Calculated properties

* monoclinic Cd2ZnSTe2 (010) surface in Cm, 8.8-Å-thick slab: PBE0@PBE ionization potential 6.45 eV
* orthorhombic Pd4ZnAl (100) surface in Pmn2_1, 4.1-Å-thick slab: DFT (PBE) (remark: doubtful: it includes the strain energy of another functional's geometry) surface energy 1.39 J/m²
* monoclinic Si6CSnGe4 in Cm: DFT (PBE) volume 20.4 Å³ per atom
* rhombohedral ScSbSe2Te in R3m, 2D sheet, layer count 2: HSE06 hybrid DFT (remark: doubtful: the step to a band edge, which was taken from another method's bands, may not hold here) computed band gap 0.00 eV
* rhombohedral Si2CGe in R3m: DFT-LDA density of states within about 0.4 eV of the Fermi level 0.111 states/eV per atom
* hcp Al in P63/mmc, (10-10) surface, 4.9 Å film: DFT (PBEsol) density of states within about 0.4 eV of the Fermi level 0.486 states/eV per atom
* 3R-moly disulfide: non-SCC DFTB+LJ (tight binding) computed smallest direct gap 2.196 eV
* TaMoS4 in Pm, sheet, 1 layer: PBE+D3(BJ) cleavage energy 0.59 J/m²
* willemite-II trisilicon tetranitride, neutral interstitial Li atom, 28-atom host supercell, chemical potentials taken from the elemental phases: r2SCAN meta-GGA defect formation energy 4.70 eV
* C54 titanium digermanide (100) surface, 8.7-Å-thick slab: r2SCAN meta-GGA work function 4.03 eV
* 2H-stannic sulfide, 2D sheet, layer count 4: HSE03 ionization potential 7.10 eV [experiment: SnS2 (P-3m1): ionisation energy 6.54 eV]
* rhombohedral MgZnO2 (11-20) surface in R3m, 6.5-Å-thick slab: HSE06@PBE ionization potential 7.07 eV
* tetragonal Cd4S2TeSe in I-42m: GLLB-SC mean electron mass 0.12 electron masses
* Ga8Se5S3, 2D sheet: PBEsol+D3(BJ) ionization potential 5.98 eV
* Mg5S3Se2 in Cm, (010) surface, 6.1 Å film: DFT (PBEsol) surface energy 0.60 J/m²
* AlNbN2 in R-3m, (11-20) surface, 7.2 Å film: MACE-MPA-0 (machine-learned potential) surface energy 2.11 J/m²
* rhombohedral diantimony triselenide, 2D sheet, layer count 3: DFT-LDA computed smallest direct gap 0.208 eV [experiment: bulk Sb2Se3 (orthorhombic, Pnma): smallest direct gap 1.17 eV (298 K)]
* monoclinic In2Ga3AlSb5As in Cm: PW91 computed band gap 0.00 eV
* hexagonal Hf2S (dihafnium sulfide) in P6_3/mmc, neutral Hf vacancy, supercell of 24 atoms, under hafnium-rich conditions: PW91 (remark: doubtful: it includes the strain energy of another functional's geometry) defect formation energy 2.77 eV
* monoclinic YScAlN3 in C2/m, neutral interstitial O atom, 36-atom host supercell, chemical potentials taken from the elemental phases: optB88-vdW (remark: doubtful: it includes the strain energy of another functional's geometry) defect formation energy -0.27 eV
* Cs2CdHgBr6 in Fm-3m: DFT (PBEsol) density 5.237 g/cm³, mean distance to the nearest neighbour 2.973 Å, lattice constant a 11.03 Å, mean distance from Cd to its 6 nearest neighbours 2.735 Å, mean distance from Hg to its 6 nearest neighbours 2.780 Å
* hexagonal TaNbN2 (11-20) surface in P-6m2, 4.4-Å-thick slab: DFT (PBEsol) surface energy 3.38 J/m²
* WGeSi in I4mm, neutral Ge-on-W antisite, 27-atom cell: DFT (PBEsol) mean outward shift of the defect site's first shell of neighbours 0.055 Å, largest shift of a host atom 0.070 Å
* Heusler ScCu2In in Fm-3m: DFT (PBE) density of states within about 0.2 eV of the Fermi level 0.358 states/eV per atom, mean Fermi velocity 5.997 10⁵ m/s